Computed values

At the SevenNet-0+D3(BJ) (machine-learned potential) level, orthorhombic LaLuO2Bi2S4 in Imma shows a bulk elastic modulus of 74 GPa.